Experiment gives CuAlS2 (I-42d) a band gap of 3.49 eV (chalcopyrite, 300 K, direct, electroreflectance) and a band gap of 3.5 eV (chalcopyrite). According to GW (G0W0 from r2SCAN), chalcopyrite CuAlS2 [I-42d] has a calculated smallest direct band-gap energy Eg,dir of 3.32 eV, a bandgap calculated with spin–orbit coupling (SOC) of 3.31 eV and a calculated direct gap Eg,dir with spin-orbit coupling included of 3.31 eV.